We ran transition-state theory on rev-vdW-DF2//r²SCAN+rVV10 on the reaction [C4H11O2Si]* + Mo(CO)6 → [C4H11O2Si]Mo(CO)5* + CO at a full inhibitor layer of butyltrihydroxysilane (bound by Si(nBu)(OH)3 + H* → SiC4H11O2* + H2O; 2.8 per nm²), less one molecule per cell, on amorphous SiO2 with 4.1 OH per nm² (1.45 nm² cell, gas at 10 Pa) (remark: not checked against measurements; one patch of a glass that a learned potential made; the slab has a lower form; with estimated vibrations) and found that its Arrhenius activation energy of the reaction from the adsorbed state (250 °C) is 1.36 eV, its log10 of the rate constant of the reaction from the adsorbed state in s⁻¹ (250 °C) is -0.5, its log10 of the reverse rate constant in s⁻¹ (250 °C) is 8.0 and its log10 of the reaction probability per collision (250 °C) is -11.6. We ran transition-state theory on r²SCAN+rVV10 on the reaction [C5H4N]* + Ru(tmm)(CO)3 → [C5H4N]Ru(tmm)(CO)2* + CO (Ru(tmm)(CO)3 = tricarbonyl(trimethylenemethane)ruthenium) at a full inhibitor layer of pyridine (bound by pyridine → C5H4N* + ½ H2; 4.7 per nm²) on clean Cu(111) (1.48 nm² cell, gas at 10 Pa) (remark: not checked against measurements; from a constrained structure, not a true saddle; with estimated vibrations) and found that its Arrhenius activation energy of the reaction from the adsorbed state (250 °C) is 3.45 eV, its log10 of the prefactor of the reaction from the adsorbed state in s⁻¹ (250 °C) is 13.0, its log10 of the rate constant of the reaction from the adsorbed state in s⁻¹ (250 °C) is -20.2 and its log10 of the reaction probability per collision (250 °C) is -34.1. When the reaction Ru(EtCp)2 → C14H17Ru* + H* (by C-H scission; Ru(EtCp)2 = bis(ethylcyclopentadienyl)ruthenium) at a full inhibitor layer of butylphosphonic acid (bound by BuPO3H2 → PC4H10O3* + ½ H2; 5.4 per nm²) on clean W(110) (1.48 nm² cell, gas at 10 Pa) is calculated with transition-state theory on optB88-vdW//r²SCAN+rVV10 (remark: not checked against measurements; a structure isn't fully relaxed; from a constrained structure, not a true saddle; the inhibitors move aside, over an unknown barrier; with estimated vibrations), the Arrhenius activation energy of the reaction from the adsorbed state (250 °C) is 6.22 eV, the log10 of the rate constant of the reaction from the adsorbed state in s⁻¹ (250 °C) is -47.3 and the log10 of the reaction probability per collision (250 °C) is -59.3. When the reaction O-H* + Hf(MeCp)2Me(OMe) → O-Hf(MeCp)2(OMe)* + CH4 (Hf(MeCp)2Me(OMe) = methoxo(methyl)bis(methylcyclopentadienyl)hafnium) on amorphous HfO2 with 6.7 OH per nm² (1.19 nm² cell, gas at 10 Pa) is calculated with transition-state theory on r²SCAN+rVV10 (remark: this method missed its lab check on sticking probabilities; a lower path may exist; one patch of a glass that a learned potential made; with estimated vibrations), the Arrhenius activation energy of the reaction from the adsorbed state (250 °C) is 0.84 eV, the log10 of the prefactor of the reaction from the adsorbed state in s⁻¹ (250 °C) is 10.7, the log10 of the rate constant of the reaction from the adsorbed state in s⁻¹ (250 °C) is 2.5, the log10 of the reverse rate constant in s⁻¹ (250 °C) is -8.0 and the log10 of the reaction probability per collision (250 °C) is -2.7.